DFT results

Formula  measured  Theory  K<sub>0</sub> [GPa]
β-wolfram  W (Im-3m): bulk modulus = 323.2 GPa (300 K)  DFT-PBE  298